{"compound": "the reaction SiF3* → SiF2* + F* on Co/Si-terminated CoSi2(110)", "method": "rev-vdW-DF2", "d(Si–F) at the transition state for the bond being cleaved [Å]": 2.58, "ν_imag of the transition state (magnitude, slab frozen) [1/cm]": 40, "net charge on the adsorbate at the saddle point (Bader partitioning) [e]": -0.61, "zero-point energy contribution to the forward activation barrier [eV]": -0.03}